DFT results

We ran HSE06 on a substitutional N atom neighboring a substitutional C atom (N_Si–C_Si) in elemental silicon-I (charge 0, spin 1/2, about C3v symmetry, nucleus: Si with 4 Si at 2.35 to 2.40 Å, 3.74 Å from the atom with the most spin, mean of 6 alike) (remark: sensitive to the k-mesh; the isotropic part lacks core polarization) and found that its eigenvalue of A(²⁹Si) closest to zero is -6.96 MHz, its intermediate-magnitude principal value of the ²⁹Si hyperfine tensor is -7.51 MHz and its largest-magnitude principal value of the ²⁹Si hyperfine tensor is -12.2 MHz.
When B incorporated on the Si sublattice (B_Si) in 3C-carborundum (3C polytype, charge 0, spin 1/2, about C3v symmetry, nucleus: Si with 4 C at 1.89 Å, 4.65 Å from the atom with the most spin, mean of 3 alike) is calculated with HSE06 (remark: the isotropic part lacks core polarization), the eigenvalue of A(²⁹Si) closest to zero is -1.04 MHz, the intermediate-magnitude principal value of the ²⁹Si hyperfine tensor is -1.24 MHz and the largest-magnitude principal value of the ²⁹Si hyperfine tensor is -4.22 MHz.
When O at an interstitial site neighboring C incorporated on the N sublattice (O_i–C_N) in β-trisilicon tetranitride (P63/m) (charge +2, spin 1/2, on the N site with 3 Si at a mean 1.73 Å, about C1 symmetry, nucleus: Si with 4 N at 1.71 to 1.94 Å, 2.79 Å from the atom with the most spin) is calculated with HSE06 (remark: the isotropic part lacks core polarization), the eigenvalue of A(²⁹Si) closest to zero is -52.1 MHz, the intermediate-magnitude principal value of the ²⁹Si hyperfine tensor is -52.5 MHz and the largest-magnitude principal value of the ²⁹Si hyperfine tensor is -66.0 MHz.